Calculated properties

1. gallium phosphide [F-43m], knocked-on phosphorus atom, PKA coordinated by 4 Ga, 144-atom supercell, 0 K, recoil direction [0.32 -0.48 1], 26° from the direction to a bonded neighbor, impact parameter 1.0 Å with the Ga atom 2.1 Å ahead: r2SCAN molecular dynamics (remark: may be off, as a trajectory didn't conserve energy well) peak displacement of the struck atom (39.1 eV recoil) 8.05 Å
2. silicon nitride, knocked-on silicon atom, β-Si3N4 lattice, 4 N nearest neighbours, 182-atom supercell, 0 K, displacement direction [-0.54 0.06 0.49 -1], 34° from the closest bond direction, line passing 0.3 Å from the Si atom 3.0 Å ahead: r2SCAN molecular dynamics peak displacement of the struck atom (42.8 eV recoil) 2.19 Å, peak displacement of the struck atom (51.4 eV recoil) 2.74 Å, peak displacement of the struck atom (56.3 eV recoil) 3.02 Å, peak displacement of the struck atom (61.6 eV recoil) 3.28 Å, peak displacement of the struck atom (67.5 eV recoil) 3.38 Å, peak displacement of the struck atom (74 eV recoil) 3.43 Å